Crystal & Symmetry & Case & Theory & Remark & Result \\
\hline
bare TiN(100) surface & - & F atom (bonded to C, and to Ti of the surface; one of 2 alike) of intact adsorbed CF3COOH, surface coverage 0.86 nm⁻² & r²SCAN ΔSCF on r²SCAN+rVV10 geometries & its lab check passed, but had no case like this; at best metastable, as a reacted form is lower & F 1s core-level binding energy (CLBE, Fermi-level reference, aligned to one measured peak) 689.21 eV \\
bixbyite In2O3 & Ia-3 & K on In's site, S6-symmetric In site, charge -2 & HSE06 & - & distance between K and its 6 nearest O neighbours 2.51 Å; stretching force constant between potassium and each of its 6 nearest oxygen atoms 2.5 eV/Å² \\
RuSi (ruthenium monosilicide) & Pm-3m & diffusion of interstitial O, H2O and H2 partial pressures of 1 bar each, dilute-solution approximation, compound formation neglected & PBEsol + harmonic transition-state theory on rescaled r²SCAN geometries and vibrations & not checked against measurements; reaching this path from the most stable site may cost more & base-10 logarithm of the permeability in atoms per meter per second at 100 °C -40.6; base-10 logarithm of the permeability in atoms per meter per second at 400 °C -13.4; base-10 logarithm of the permeability in atoms per meter per second at 800 °C -0.6 \\
COS on clean Cu(111) & - & not dissociated, surface concentration 1.14E14 cm-2 & r²SCAN+rVV10 & at best metastable, as a reacted form is lower in r2SCAN+rVV10 & shortest bond from adsorbate S to surface Cu 2.48 Å; largest change in S-C bond length on adsorption 0.017 Å; largest change in C-O bond length on adsorption -0.003 Å \\
wurtzite GaN co-doped with Be on 8.33% of cation sites and O on 8.33% of anion sites & - & stress-free, Ga44Be4N44O4 SQS supercell, one configuration, monodomain & HSE06 & the same calculation in r2SCAN+rVV10 missed its lab check & piezoelectric strain coefficient d33 2.8 pm/V; piezoelectric strain coefficient d31 -0.6 pm/V; piezoelectric strain coefficient d15 -1.4 pm/V; d33,f piezo coefficient of a clamped thin film (c-axis direction) 2.58 pm/V \\
bare (110) face of tungsten & - & reaction MoCl5 → MoCl4* + Cl* at a full inhibitor layer of butylphosphonic acid (bound by BuPO3H2 → PC4H10O3* + ½ H2; 5.4 per nm²), 1.48 nm² slab cell, gas phase at 10 Pa & transition-state theory on rev-vdW-DF2//r²SCAN+rVV10 & not checked against measurements; a by-product's leaving isn't counted; a product has no bond to the surface, and might desorb; an unconfirmed saddle; each molecule is taken to wait as the bound ion; other bonds change too; the adsorbed precursor is ionized, so this holds only at about one per cell; the product can fall back, so it assumes a further step that takes 1 s; with estimated vibrations & log10 of net reaction events per site per second at 250 °C, disregarding competing reactions -6.9; log10 of net reaction events per site per second at 400 °C, disregarding competing reactions -6.6; log10 of net reaction events per site per second at 550 °C, disregarding competing reactions -7.9 \\
vacancy-compensated Ca-doped HfO2 in the antipolar Pbca structure, 3.12% Ca on cation sites, 1.56% V_O on O sites & - & lattice-matched to the polar phase's (111) plane under -3% biaxial strain, own minimum-energy orientation, cation disorder from a single Hf31CaO63 SQS & PBEsol & not checked against measurements & shortest edge length of the pseudo-cubic unit cell 4.948 Å; intermediate edge length of the pseudocubic cell 5.020 Å; long-axis lattice parameter of the pseudocubic cell 5.167 Å \\
strontium and molybdenum co-doped ZrO2, monoclinic P21/c polymorph, 3.12% and 3.12% of cation sites respectively & - & no applied stress, one SQS realization with cell contents Zr30SrMoO64 & r2SCAN & not checked against measurements & mean optical dielectric constant 4.94 \\
S_Sc defect 0.2 Å beneath the Al/Sc-terminated (111) surface of Al3Sc & - & relaxed S position: off-site & r²SCAN+rVV10 on rescaled rev-vdW-DF2 geometries & the same calculation in rev-vdW-DF2 missed its lab check on pure metals & substitution energy of S for Sc (S referenced to gas-phase H2S minus H2, Sc to solid Sc) 0.80 eV; energy of segregation from the corresponding site 4.9 Å deep to this site (negative if favorable) -2.00 eV \\
TiN(001)/m-HfO2(010)/TiN(001) stack & - & O atom (bonded to 2 Hf at 1.99 to 2.01 Å and 1 Ti at 2.36 Å; 2.0 Å from the defect's centre; 2.3 Å into the monoclinic HfO2(010) from the electrode's outer plane) at an O vacancy (4.2 Å into the monoclinic HfO2(010) from the electrode's outer plane) in a stack & r²SCAN ΔSCF & atoms' shifts narrowly missed their lab check; one small model of the interface; the stack has a lower, rebuilt form; atoms move off their sites; the oxide's binding energies are probably too high & O 1s core-electron binding energy (CEBE) from the Fermi level, with one-line calibration to experiment 531.05 eV \\
aqueous [Zn(C2H4NO2)(H2O)4]⁺ & - & octahedral, singlet, ligand bound by 1 O on N and 1 carbonyl O, protonated at amide N; ligand, in any protonation state: acetohydroxamate & B3LYP-D4/C-PCM with no outer waters & - & bond length from Zn to the ligand's O on N 2.039 Å; bond length from Zn to the ligand's carbonyl O 2.094 Å; minimum Zn–O(H2O) bond distance 2.134 Å; largest Zn–O_w bond distance 2.199 Å \\
anatase modification of TiO2 & - & monodomain C2/c phase under -3% (112) epitaxial strain, ideal anatase axes chosen so that a ≤ b, 0 K, lattice vectors fixed & PBEsol & the same calculation in r2SCAN+rVV10 missed its lab check & smallest principal value of the zero-frequency dielectric tensor 25.8; principal static dielectric constant ε_2 (ε_1 ≤ ε_2 ≤ ε_3) 48.7; static dielectric constant ε_s (largest principal component) 64.7 \\
otherwise pristine 2×1-reconstructed silicon (001) surface & - & band of the Ge-H stretch of GeH bonded to three Si (one mode per cell) at the reacting site before the step Cl* + H* → HCl(g) (at neighbouring atoms of two dimers in one row (Ge-Cl and Ge-H)), cell covering 2.4 square nanometres & PBEsol & not checked against measurements; rough, from few k-points & infrared intensity per cell, sum of the two in-plane polarizations 9.5 km/mol \\
bare (110) face of molybdenum & - & tricarbonyl(trimethylenemethane)ruthenium adsorbed on a full inhibitor layer of aniline (bound by aniline → C6H6N* + ½ H2; 2.6 per nm²), cell footprint 1.54 nm² & optB88-vdW//r²SCAN+rVV10 & not checked against measurements & adsorption energy of the intact molecule, negative when bound -0.60 eV \\
gas-phase dissociation PbH2⁺ (in loosely held pieces) → PbH⁺ + H & - & - & ωB97M-V//ωB97X-D3(BJ) & not checked against measurements & dissociation energy at 0 K 2.69 eV \\
restructured bare (001) surface of monoclinic HfO2 following uptake of 17.1 HF per nm² & - & simulation cell with a 1.05 nm² cross-section parallel to the surface & r²SCAN+rVV10 & a rebuilt layer, which a real surface needn't reach & number of cleaved back bonds in the supercell 14 \\
Al(CH3)3* → Al(CH3)2* + CH3* on Al-terminated θ-CuAl2(001) with 21.9 preadsorbed Cu atoms per nm² & - & 1.46 nm² of surface per periodic cell & harmonic transition-state theory on rev-vdW-DF2 & this method missed its lab check on clean surfaces' barriers; the surface itself rearranges; the layer rearranges into a lower form than its reference; an adsorbed state may be short-lived; the layer has a lower arrangement that the search missed; the barrier may be too high, as the path starts above the reactants' lowest state; counts from the reactant's rearranged layer; the top may be too high, as its layer is in a higher form than the reactant's; the layer is metastable & log10 k_f(200 °C) in s⁻¹ 7.2; log10 k_f(300 °C) in s⁻¹ 8.2; log10 k_f(400 °C) in s⁻¹ 8.9 \\
one Ni atom on a free-standing 1H-TaS2 sheet with an O impurity on one S site of the upper surface & - & as adsorbed, incident from above, supercell with 48 atoms in the sheet & rev-vdW-DF2 & - & electron work function at the surface on the atom's side 5.88 eV \\
aqueous half-reaction [Sn(C2O4)(OH)4]²⁻ + 2 H⁺ + 2 e⁻ ⇌ [Sn(C2O4)(OH)2]²⁻ + 2 H2O & - & ligand, in any protonation state: oxalate & PBE0-D3(BJ)/SMD//B3LYP-D4 with no outer waters & the same calculation in ωB97M-V/SMD missed its lab check; the method's mean absolute error on like measurements is 0.38 V & E°_red (vs. SHE) 0.10 V \\
product complex of the gas-phase ligand exchange Cu(dmap)2 + AlH3 → CuH(dmap) + AlH2(dmap) & - & doublet; dmap: 1-dimethylamino-2-propoxide & ωB97X-D3(BJ) & - & interatomic distance R(Cu-O) for the bond cleaved during the reaction 3.19 Å; Mayer bond order (MBO) of the Cu–O bond cleaved during the reaction 0.00; interatomic distance R(Al-H) for the bond cleaved during the reaction 3.85 Å; Mayer bond order (MBO) of the Al–H bond cleaved during the reaction 0.00; Cu–H separation for the bond created by the reaction 1.54 Å; Cu-H Mayer bond order (bond formed by the reaction) 0.96 \\
Pbcn Hf0.5Zr0.5O2 (010) slab in vacuum (8 cation layers) & - & clean slab, Hf and Zr on alternating planes, indexed to a 4.9 × 5.7 × 5.2 Å bulk cell & r²SCAN+rVV10 & not checked against measurements & mean cation Bader charge Q_B in cation layer 1 from the higher-vacuum-level side 2.60 e; mean cation Bader charge Q_B in cation layer 2 from the higher-vacuum-level side 2.67 e; mean cation Bader charge Q_B in cation layer 3 from the higher-vacuum-level side 2.68 e; mean cation Bader charge Q_B in cation layer 4 from the higher-vacuum-level side 2.68 e; mean cation Bader charge Q_B in cation layer 5 from the higher-vacuum-level side 2.68 e; mean cation Bader charge Q_B in cation layer 6 from the higher-vacuum-level side 2.68 e \\
zinc-blende BP & F-43m & interstitial Ru & r²SCAN with HSE06 band edges & a lower state may be missing; a charge may not be stable & highest stable charge state 2 e \\
combined attack of HF and H3O⁺ on a Si(OH)F2-OSi(OH)3 cluster representing SiO2 with Si–O bond rupture in aqueous medium & - & microsolvated by 3 additional H2O, c(preassociated etchant) = 1 mol/L, associative path & ωB97M-V/SMD//B3LYP-D4 & this method missed its lab check & ΔG‡ at 25 °C (maximum rise in G from the reactants or any prior minimum) 36.5 kJ/mol; log10(k_Eyring/s⁻¹) per bond at 25 °C with 1 mol/L pre-associated etchant 6.4 \\
Pt (platinum) & Fm-3m & unsupported 1.18-nm-thick nanosheet with (100) faces, made, 6 monolayers & RPBE on rescaled PBEsol geometries & this method missed its lab check on elements' work functions & electron work function 5.51 eV \\
ZnInGaO4 & R3m & S on O's site, ordered model, (1 Ga + 3 Zn)-coordinated O site, neutral, 1e20 defects/cm³, averaged over directions & PBEsol (partly with r²SCAN force constants) + T-matrix and Boltzmann transport & the same calculation in r2SCAN missed its lab check; the real, disordered material conducts heat much less well & lattice thermal conductivity κ_L at 300 K in the mass-only approximation for defect scattering 23.1 W/m-K; LTC at 300 K with the defect modelled solely by changes in interatomic force constants 20.7 W/m-K \\
gaseous MnOCl & - & name: chlorooxomanganese & binary-encounter-Bethe (BEB) theory on Hartree-Fock orbitals with an ωB97M-V threshold & not checked against measurements; its ionization threshold is unsure; Hartree-Fock's electronic state may differ from DFT's; spin-contaminated & peak value of the total electron ionisation cross-section Q_ion 7.40 Å²; energy of the electron-impact ionisation cross-section maximum 84 eV \\
gas-phase ion-pair formation e⁻ + HfCpH3 → HfH3⁺ + Cp⁻ + e⁻ & - & - & CCSD(T)//ωB97X-D3(BJ) & not checked against measurements & thermochemical threshold at 0 K 10.52 eV \\
pristine C54-TiSi2(001) & - & tricarbonyl(trimethylenemethane)ruthenium adsorbed on a full inhibitor layer of butanal (bound by butanal → C4H7O* + H*; 3.8 per nm²), less one molecule per cell,, 1.57 nm² slab cell, gas phase at 10 Pa & transition-state theory on r²SCAN+rVV10 & not checked against measurements; the inhibitors move aside, over an unknown barrier; the slab has a lower form; with estimated vibrations & log₁₀ of the equilibrium fractional surface coverage of the undissociated molecule at 250 °C, reactions excluded -6.9 \\
4H-silicon carbide & P6_3mc & Co incorporated on the C sublattice, Wyckoff 2a site, 4-fold coordinated by Si, mean neighbour distance 1.89 Å & HSE06 & this method missed its lab check & highest stable charge state 2 e; lowest charge state that is stable -1 e \\
OH-terminated amorphous SiO2 (4.1 OH nm⁻²) & - & reaction O-H* + HfCp(NMe2)3 → O-Hf(C5H5)(NMe2)2* + HNMe2 (HfCp(NMe2)3 = (cyclopentadienyl)tris(dimethylamido)hafnium) at a full inhibitor layer of butyl(dimethylamino)dimethylsilane (bound by SiMe2(nBu)(NMe2) + H* → SiC6H15* + C2H7N; 2.1 per nm²), less one molecule per cell,, cell footprint 1.45 nm² & rev-vdW-DF2//r²SCAN+rVV10 & not checked against measurements; one patch of a glass that a learned potential made; the slab has a lower form & energy of the adsorbed products relative to the separated reactants -1.75 eV; overall reaction energy, separated reactants to separated products -1.36 eV \\
MgO & Fm-3m & S on O's site, net spin 1 μB at charge +1 and 0 μB at charge 0 & DD-r²SCAN + one-dimensional multiphonon theory with HSE06 coupling & from an extrapolated curve; such values missed their lab check badly, and real capture can be far faster & direct NMP hole capture cross section, 300 K, charge state 0 5.5e-15 cm² \\
GaSb (gallium antimonide) & - & Si incorporated on the Ga sublattice & r²SCAN+rVV10 & - & Q_Bader(Si), q = +1 0.19 e \\